First-principles data

Fe₂ZrO₅ (space group Cmcm) | r2SCAN+U | ΔEf -2.43 eV/atom
CaVC (space group Cmme) | r2SCAN meta-GGA | ΔEf -0.34 eV/atom
SnGeC (space group C2/m) | r2SCAN meta-GGA | V/N 22.5 Å³/atom
4H-SrMnO₃ (space group P6₃/mmc) | the RPA on the spins' coupling (on r2SCAN+U's orbitals) | FM stabilisation energy in the random-phase approximation (RPA) -104 meV per magnetic atom
RbSrSi₂NH₆F₂₂ (space group P1) | HSE06 hybrid DFT | theoretical band gap 7.05 eV
rock salt CoO (space group Fm3̄m) | r2SCAN meta-GGA | total magnetic moment per atom 0.00 μB/atom
Cs₂Na₂Tc₂O₃(PO₄)₂ (space group P1̄) | HSE06 hybrid DFT | ΔEf -2.01 eV/atom
Nb₄C₃N (space group R3̄m) | r2SCAN meta-GGA | theoretical band gap 0.00 eV